{"compound": "interstitial H close to the interface of HfO₂ on the In-terminated (001) surface of InP", "system": "4.5 Å into the InP from interface 2, the lower cation-terminated (001) face of InP against HfO2, bonded to 1 H at charge +1, bonded to 1 In at charge -1", "method": "HISS", "remark": "one site in one model; shallow levels aren't counted; the defect moves or rebonds away from this site; its depth differs with its charge", "lowest-energy charge state over the entire InP bandgap [e]": 1}